{"compound": "HfSi3C4", "space_group": "Amm2", "system": "on the lattice of TiSi3C4", "method": "GFN1-xTB (tight binding)", "remark": "without LO-TO splitting", "highest phonon wavenumber at q = 0 (without LO–TO splitting) [1/cm]": 880}
{"compound": "In₂Ga₂S₅Se", "space_group": "C2", "method": "HSE06", "remark": "without LO-TO splitting", "highest phonon wavenumber at q = 0 (without LO–TO splitting) [1/cm]": 353}
{"compound": "Ta₅NbC₄", "space_group": "P4/m", "system": "under 3 GPa", "method": "r²SCAN", "remark": "without LO-TO splitting", "highest phonon wavenumber at q = 0 (without LO–TO splitting) [1/cm]": 570}
{"compound": "RbGeH₃", "space_group": "R3m", "method": "PET-OMAD-S (machine-learned potential)", "remark": "without LO-TO splitting", "highest phonon wavenumber at q = 0 (without LO–TO splitting) [1/cm]": 1670}
{"compound": "Ti₂SiAsTe₂", "space_group": "P4̄m2", "method": "LDA", "remark": "without LO-TO splitting", "highest phonon wavenumber at q = 0 (without LO–TO splitting) [1/cm]": 355}
{"compound": "HgZn4S3Te2", "space_group": "Imm2", "method": "PET-OMat-S+D3(BJ) (machine-learned potential)", "remark": "without LO-TO splitting", "highest phonon wavenumber at q = 0 (without LO–TO splitting) [1/cm]": 292}
{"compound": "Ag₂Au₂SnSb", "space_group": "P4mm", "method": "MACE-MPA-0 (machine-learned potential)", "remark": "without LO-TO splitting", "highest phonon wavenumber at q = 0 (without LO–TO splitting) [1/cm]": 120}
{"compound": "Mg3ZnS4", "space_group": "R-3m", "method": "PBEsol", "remark": "without LO-TO splitting", "highest phonon wavenumber at q = 0 (without LO–TO splitting) [1/cm]": 387}
{"compound": "CaAg₄P₂", "space_group": "R3̄m", "method": "PBEsol", "remark": "without LO-TO splitting", "highest phonon wavenumber at q = 0 (without LO–TO splitting) [1/cm]": 223}
{"compound": "Ta₂NbRu₆Pt₃", "space_group": "C2/m", "system": "under 8 GPa", "method": "PBEsol", "remark": "without LO-TO splitting", "highest phonon wavenumber at q = 0 (without LO–TO splitting) [1/cm]": 251}
{"compound": "K₂Li₂TiSe₄", "space_group": "C2/m", "method": "HSE06", "remark": "without LO-TO splitting", "highest phonon wavenumber at q = 0 (without LO–TO splitting) [1/cm]": 443}
{"compound": "ZrSe", "space_group": "P-6m2", "system": "on the lattice of ZrTe", "method": "r²SCAN", "remark": "without LO-TO splitting", "highest phonon wavenumber at q = 0 (without LO–TO splitting) [1/cm]": 169}